Relaxed structures from a DFT study of one Y atom on free-standing monolayer 1T-PtS2 with two S vacancies, one in each face and as close as they can be

They can include metastable forms and reference structures, such as a clean host or a free molecule. Learned potentials proposed many of the starting structures, and made any amorphous part.

A slab (Pt16S30Y, net moment 1 μB), relaxed in r2SCAN+rVV10:
47
Lattice="14.0943 0 0 -7.0471 12.206 0 0 0 16" pbc="T T F"
S 0.898 2.593 6.536
S 11.534 2.44 6.637
S -0.878 5.62 6.569
S 2.691 5.628 6.621
S 9.664 5.604 6.619
S 0.887 8.659 6.609
S 7.875 8.665 6.639
S 7.921 2.473 6.725
S 4.487 2.573 6.652
S 6.192 5.619 6.698
S -2.678 8.689 6.664
S 4.454 8.652 6.681
S -4.673 11.724 6.703
S -0.988 11.72 6.674
S 2.736 11.666 6.665
Pt 7.111 11.026 7.163
Pt -0.62 1.438 7.847
Pt 2.515 1.606 7.836
Pt -2.612 4.532 7.807
Pt 0.884 4.613 7.81
Pt 0.877 10.696 7.846
Pt 9.789 1.482 7.918
Pt 7.95 4.548 7.912
Pt 4.417 4.59 7.912
Pt -0.886 7.64 7.852
Pt 6.202 7.627 7.947
Pt 9.685 7.618 7.907
Pt 2.657 7.655 7.881
Pt 4.488 10.655 7.933
Pt 6.148 1.518 7.97
Pt -2.716 10.669 7.961
S 11.676 0.483 9.085
S 9.758 3.536 9.119
S -0.838 3.59 9.071
S 2.603 3.589 9.091
S -2.624 6.541 9.069
S 0.869 6.635 9.1
S -0.867 9.683 9.102
S 2.564 9.665 9.143
S 6.25 9.726 9.136
S 4.227 0.531 9.218
S 7.965 0.484 9.155
S 6.178 3.566 9.189
S 4.396 6.628 9.17
S 7.961 6.58 9.162
Y -5.554 11.537 9.299
S -4.1 9.401 9.464

A slab (Pt16S30Y, net moment 1 μB), relaxed in r2SCAN+rVV10:
47
Lattice="14.0943 0 0 -7.0471 12.206 0 0 0 16" pbc="T T F"
S 4.608 2.653 6.543
S 0.862 2.486 6.621
S 11.395 2.539 6.578
S -0.887 5.588 6.606
S 2.657 5.6 6.62
S 0.86 8.644 6.592
S 4.434 8.656 6.626
S -0.968 11.72 6.645
S 2.69 11.701 6.638
S -4.594 11.754 6.624
S 7.935 2.517 6.693
S 6.201 5.622 6.668
S 9.682 5.629 6.662
S -2.683 8.666 6.681
S 7.945 8.672 6.675
Pt 7.315 10.892 7.281
Pt 2.603 1.586 7.83
Pt 0.871 4.553 7.832
Pt 0.857 10.687 7.842
Pt -0.682 1.323 7.95
Pt 6.177 1.54 7.919
Pt 9.747 1.505 7.914
Pt 11.47 4.535 7.853
Pt 4.424 4.595 7.882
Pt 7.949 4.57 7.91
Pt -0.89 7.623 7.865
Pt 2.641 7.642 7.852
Pt 6.191 7.631 7.905
Pt -2.712 10.677 7.931
Pt 4.408 10.676 7.928
Pt -4.4 7.632 7.964
S 6.232 9.777 9.003
S 11.575 0.476 9.118
S -0.862 3.492 9.065
S 9.728 3.542 9.14
S 2.642 3.565 9.076
S -2.61 6.553 9.132
S 0.876 6.611 9.095
S 4.39 6.64 9.135
S -0.894 9.685 9.091
S 2.6 9.676 9.074
S 4.306 0.534 9.183
S 7.947 0.476 9.154
S 6.179 3.572 9.156
S 7.927 6.601 9.174
Y -5.485 11.753 9.373
S -4.129 9.488 9.457

A slab (Pt16S30Y, net moment 1 μB), relaxed in r2SCAN+rVV10:
47
Lattice="14.0943 0 0 -7.0471 12.206 0 0 0 16" pbc="T T F"
S 4.611 2.664 6.45
S 11.26 2.616 6.451
S -0.892 5.575 6.536
S 7.893 8.449 6.453
S -2.667 8.649 6.536
S 0.888 8.652 6.523
S 0.799 2.445 6.55
S 7.959 2.539 6.599
S 2.65 5.589 6.557
S 6.177 5.627 6.6
S 9.707 5.606 6.599
S 4.448 8.702 6.607
S -4.532 11.678 6.553
S -0.884 11.709 6.557
S 2.711 11.71 6.606
Pt 2.673 1.544 7.624
Pt 6.183 1.542 7.814
Pt 0.862 4.542 7.761
Pt 4.426 4.587 7.814
Pt 7.943 4.588 7.827
Pt 11.451 4.556 7.809
Pt -0.888 7.627 7.765
Pt 2.65 7.641 7.792
Pt 9.67 7.643 7.809
Pt -2.683 10.684 7.762
Pt 0.894 10.684 7.792
Pt 13.228 1.419 7.909
Pt 9.702 1.524 7.863
Pt 6.169 7.645 7.865
Pt 4.445 10.706 7.913
Pt 7.842 10.751 7.916
S 4.331 0.513 9.008
S -0.866 3.51 9.021
S 2.608 3.496 9.008
S 0.869 6.596 9.01
S 2.613 9.648 9.046
S -4.44 9.702 9.023
S -0.901 9.663 9.011
S 7.921 0.481 9.094
S 11.479 0.501 9.119
S 6.179 3.57 9.071
S 9.7 3.567 9.085
S -2.62 6.627 9.064
S 4.376 6.623 9.094
S 7.937 6.62 9.086
S 6.171 9.694 9.121
Y 1.035 0.607 9.551

A slab (Pt16S30Y, net moment 1 μB), relaxed in r2SCAN+rVV10:
47
Lattice="14.0943 0 0 -7.0471 12.206 0 0 0 16" pbc="T T F"
S -4.374 11.717 6.498
S 0.788 2.373 6.626
S 4.426 2.596 6.646
S -0.875 5.536 6.64
S 2.623 5.533 6.641
S 9.711 5.546 6.645
S -2.621 8.633 6.559
S 0.901 8.666 6.602
S 7.902 8.734 6.623
S -0.839 11.727 6.614
S 11.462 2.409 6.698
S 7.975 2.552 6.707
S 6.137 5.652 6.713
S 4.465 8.808 6.668
S 2.687 11.763 6.72
Pt 13.186 0.728 6.921
Pt 2.579 1.418 7.815
Pt -0.87 7.618 7.834
Pt -4.41 7.659 7.814
Pt 2.669 7.651 7.833
Pt -2.634 10.682 7.786
Pt -6.125 10.919 7.774
Pt 6.156 1.539 7.896
Pt 0.848 4.515 7.906
Pt 11.468 4.538 7.92
Pt 4.384 4.576 7.939
Pt 7.924 4.608 7.923
Pt 6.192 7.746 7.924
Pt 0.907 10.695 7.883
Pt 9.693 1.542 8.015
Pt 4.47 10.83 7.957
S -4.386 9.703 9.029
S 4.358 0.48 9.064
S 2.585 3.445 9.149
S -2.665 6.634 9.064
S 0.918 6.611 9.066
S 4.407 6.668 9.134
S 7.948 6.678 9.127
S -0.887 9.646 9.081
S 2.62 9.627 9.134
S 6.278 9.895 9.098
S 7.88 0.506 9.177
S 6.16 3.574 9.171
S 9.686 3.605 9.198
Y -0.293 1.269 9.31
S -0.889 3.841 9.416
S 11.241 0.424 9.502

A slab (Pt16S30Y, net moment 1 μB), relaxed in r2SCAN+rVV10:
47
Lattice="14.0943 0 0 -7.0471 12.206 0 0 0 16" pbc="T T F"
S 7.662 2.637 6.267
S 6.112 5.518 6.303
S -2.666 8.66 6.331
S 7.879 8.65 6.3
S -4.532 11.758 6.323
S 4.342 2.531 6.39
S 9.714 5.52 6.433
S 2.544 5.564 6.388
S 0.859 8.692 6.395
S 4.386 8.727 6.371
S -0.884 11.72 6.412
S 0.767 2.521 6.487
S -0.961 5.588 6.516
S 2.828 11.78 6.695
S 11.691 2.373 6.989
Pt 6.156 7.591 7.539
Pt 7.844 10.739 7.536
Pt 2.542 1.531 7.574
Pt 4.332 4.557 7.611
Pt 7.835 4.584 7.607
Pt -0.917 7.685 7.647
Pt 2.619 7.654 7.612
Pt 9.646 7.655 7.575
Pt -2.72 10.711 7.564
Pt 6.09 1.53 7.66
Pt 0.826 4.605 7.734
Pt 0.893 10.715 7.682
Pt -0.369 1.077 7.87
Pt 9.67 1.544 7.858
Pt -2.655 4.643 7.875
Pt 4.547 10.572 7.869
S -4.502 9.719 8.748
S 4.393 6.612 8.822
S 7.893 6.631 8.834
S -0.947 9.725 8.848
S 4.272 0.489 8.871
S 7.837 0.547 8.925
S 2.592 3.527 8.9
S 6.086 3.582 8.865
S 0.88 6.705 8.902
S -2.724 6.765 8.913
S 6.316 9.502 8.877
S 2.629 9.641 8.906
S 9.523 3.647 9.043
S -0.839 4.167 9.387
S 5.447 12.07 9.456
Y 11.626 2.206 9.733

A slab (Pt16S30Y, net moment 1 μB), relaxed in r2SCAN+rVV10:
47
Lattice="14.0943 0 0 -7.0471 12.206 0 0 0 16" pbc="T T F"
S 11.151 2.607 6.153
S 7.545 2.936 6.2
S -0.945 5.538 6.441
S -0.879 11.733 6.371
Pt 9.175 1.411 6.49
S 4.312 2.581 6.504
S 6.068 5.678 6.527
S 9.575 5.702 6.502
S 0.927 8.65 6.466
S -2.691 8.658 6.457
S -4.566 11.713 6.539
S 0.739 2.373 6.643
S 2.54 5.596 6.562
S 7.888 8.67 6.627
S 3.082 11.519 6.553
S 4.452 8.768 6.692
Pt 6.105 1.613 7.623
Pt 11.328 4.548 7.643
Pt 1 10.713 7.622
Pt 2.593 1.527 7.709
Pt 0.777 4.516 7.746
Pt -0.892 7.632 7.663
Pt -2.671 10.717 7.662
Pt 4.31 4.597 7.775
Pt 7.824 4.679 7.761
Pt -4.411 7.675 7.805
Pt 2.629 7.652 7.8
Pt 6.175 7.651 7.892
Pt 7.849 10.756 7.893
Pt 4.675 10.656 8.164
Pt -0.187 1.119 8.337
S 8.107 0.674 8.592
Y 10.939 1.638 8.63
S -0.83 9.722 8.845
S 4.414 0.515 8.936
S -2.601 6.573 8.932
S -0.995 3.391 8.979
S 2.549 3.528 9.011
S 6.093 3.578 8.973
S 0.808 6.599 8.959
S -4.355 9.742 8.999
S 4.359 6.606 9.074
S 7.946 6.626 9.101
S 2.571 9.673 9.06
S 9.605 3.898 9.155
S 6.343 9.563 9.253
S 12.516 0.014 9.847

A slab (Pt16S30Y, net moment 1 μB), relaxed in r2SCAN+rVV10:
47
Lattice="14.0943 0 0 -7.0471 12.206 0 0 0 16" pbc="T T F"
S 1.065 2.66 6.511
S 11.147 2.708 6.515
S 4.435 2.575 6.711
S -0.923 5.626 6.726
S 2.612 5.611 6.727
S 6.131 5.614 6.74
S 9.641 5.623 6.737
S 7.86 8.644 6.723
S -2.684 8.66 6.727
S 0.844 8.664 6.731
S -4.5 11.711 6.734
S 7.893 2.551 6.753
S 4.402 8.701 6.762
S -0.913 11.709 6.762
S 2.66 11.702 6.776
Pt 2.636 1.548 7.92
Y 13.119 1.667 7.946
Pt 6.137 1.533 8.011
Pt 9.656 1.54 8.007
Pt 0.848 4.599 7.956
Pt 4.369 4.587 7.983
Pt 7.889 4.594 7.987
Pt 11.402 4.614 7.976
Pt -0.919 7.65 7.984
Pt 2.61 7.645 7.979
Pt 6.131 7.646 8.01
Pt 9.648 7.654 7.988
Pt -2.703 10.695 7.978
Pt 0.859 10.69 8.001
Pt 7.883 10.66 8.009
Pt 4.382 10.673 8.074
S 4.327 0.519 9.229
S 2.593 3.551 9.2
S 6.13 3.576 9.239
S 9.652 3.584 9.236
S -2.681 6.631 9.23
S 0.845 6.619 9.22
S 4.359 6.623 9.239
S 7.895 6.626 9.244
S -4.452 9.694 9.204
S -0.929 9.684 9.234
S 7.911 0.515 9.261
S 2.566 9.643 9.252
S 6.151 9.691 9.262
S 11.277 0.401 9.41
S -0.915 3.807 9.4
Pt 0.917 0.495 9.489

A slab (Pt16S30Y, net moment 1 μB), relaxed in r2SCAN+rVV10:
47
Lattice="14.0943 0 0 -7.0471 12.206 0 0 0 16" pbc="T T F"
Pt -0.936 2.025 6.229
S 1.159 2.616 6.741
S 11.139 2.661 6.85
S 4.486 2.576 7.018
S -0.888 5.575 6.999
S 2.68 5.593 7.035
S -2.642 8.625 7.034
S 0.904 8.635 7.042
S -4.441 11.625 7.003
S -0.86 11.688 7.048
S 7.927 2.524 7.09
S 6.156 5.608 7.102
S 9.658 5.609 7.063
S 7.889 8.648 7.097
S 4.456 8.709 7.139
S 2.724 11.676 7.109
Pt 2.603 1.412 8.191
Pt 0.897 4.543 8.209
Pt 6.154 1.5 8.328
Pt 9.693 1.51 8.334
Pt 4.395 4.547 8.324
Pt 7.916 4.574 8.328
Pt 11.428 4.575 8.258
Pt -4.412 7.643 8.313
Pt -0.872 7.608 8.273
Pt 2.657 7.619 8.307
Pt -6.125 10.706 8.326
Pt -2.643 10.657 8.265
Pt 0.914 10.664 8.301
Pt 6.183 7.652 8.376
Pt 4.466 10.671 8.428
Y -0.516 1.169 8.716
S 4.322 0.478 9.501
S 2.6 3.463 9.489
S 0.876 6.543 9.498
S -2.631 6.593 9.52
S -0.867 9.633 9.537
S 7.928 0.481 9.572
S 6.157 3.538 9.58
S 9.693 3.567 9.557
S -0.872 3.678 9.596
S 4.397 6.595 9.583
S 7.944 6.607 9.591
S 2.574 9.604 9.601
S -4.323 9.659 9.583
S 6.243 9.737 9.611
S 11.289 0.416 9.771

A slab (Pt16S30Y, net moment 1 μB), relaxed in r2SCAN+rVV10:
47
Lattice="14.0943 0 0 -7.0471 12.206 0 0 0 16" pbc="T T F"
S 4.733 2.736 6.418
S 0.81 2.396 6.593
S 11.355 2.577 6.585
S -0.894 5.554 6.603
S 2.649 5.574 6.607
S 0.874 8.64 6.57
S 7.911 8.58 6.61
S -2.678 8.652 6.601
S -4.566 11.703 6.608
S -0.895 11.712 6.607
S 2.698 11.708 6.648
S 7.967 2.545 6.657
S 6.186 5.63 6.661
S 9.727 5.607 6.677
S 4.444 8.692 6.651
Pt 2.715 1.562 7.666
Pt 0.864 4.507 7.808
Pt -0.892 7.619 7.821
Pt 2.643 7.628 7.836
Pt -2.709 10.696 7.812
Pt 0.879 10.678 7.835
Pt 13.227 1.291 7.914
Pt 9.71 1.521 7.917
Pt 6.207 1.551 7.858
Pt 11.463 4.548 7.894
Pt 4.448 4.602 7.862
Pt 7.953 4.592 7.888
Pt 6.176 7.658 7.921
Pt 9.673 7.651 7.889
Pt 7.745 10.817 7.95
Pt 4.42 10.692 7.962
S 4.356 0.533 9.045
S 2.639 3.504 9.048
S 7.935 0.47 9.145
S -0.845 3.437 9.072
S 6.191 3.574 9.118
S -2.622 6.625 9.129
S 0.867 6.575 9.053
S 4.38 6.641 9.146
S 2.6 9.638 9.085
S -4.484 9.743 9.075
S -0.915 9.665 9.055
S 11.474 0.465 9.182
S 9.7 3.557 9.157
S 7.935 6.624 9.158
S 6.135 9.713 9.196
Y 1.19 0.778 9.582

A slab (Pt16S30Y, net moment 1 μB), relaxed in r2SCAN+rVV10:
47
Lattice="14.0943 0 0 -7.0471 12.206 0 0 0 16" pbc="T T F"
Pt 6.168 11.656 6.512
S 1.069 2.635 6.59
S 11.264 2.689 6.601
S 4.468 2.593 6.747
S 2.654 5.606 6.739
S -4.413 11.719 6.738
S 7.947 2.571 6.78
S -0.875 5.633 6.764
S 6.18 5.64 6.766
S 9.701 5.63 6.769
S -2.631 8.675 6.756
S 0.894 8.679 6.761
S 4.442 8.712 6.771
S 7.933 8.697 6.796
S -0.86 11.736 6.762
S 2.683 11.73 6.8
Pt 2.667 1.535 7.927
Pt 6.177 1.556 8.022
Pt 9.696 1.558 8.044
Pt -2.642 4.633 8.024
Pt 0.894 4.608 7.994
Pt 4.415 4.595 7.999
Pt 7.937 4.614 8.016
Pt -4.397 7.671 8.011
Pt -0.868 7.665 8.013
Pt 2.659 7.651 7.989
Pt 6.192 7.682 8.022
Pt -6.118 10.702 7.99
Pt -2.633 10.713 7.99
Pt 0.899 10.709 8.018
Y -0.947 1.674 8.056
Pt 4.397 10.691 8.08
S 4.365 0.532 9.238
S 2.638 3.542 9.224
S 0.899 6.64 9.247
S 4.419 6.639 9.238
S 7.937 0.537 9.273
S 6.177 3.595 9.269
S 9.691 3.606 9.274
S 7.944 6.648 9.273
S -2.636 6.662 9.263
S 2.607 9.646 9.289
S -4.36 9.714 9.276
S -0.873 9.698 9.26
S 6.21 9.746 9.266
S 11.268 0.402 9.488
S -0.864 3.901 9.487
